Simulation summary

B19 TiPd (-2.4% strain applied along the [100] axis) was studied in HSE06 hybrid DFT, where its density of states within about 0.2 eV of the Fermi level equals 0.717 states/eV per atom, its mean Fermi velocity equals 3.908 10⁵ m/s, its energy relative to the unstrained cell equals 4.950 meV/atom and its uniaxial stress, positive in tension equals -4.348 GPa.
Within rev-vdW-DF2, ReNb2S3Se3 in P3m1, trigonal is found to have a density of states within about 0.2 eV of the Fermi level of 0.840 states/eV per atom.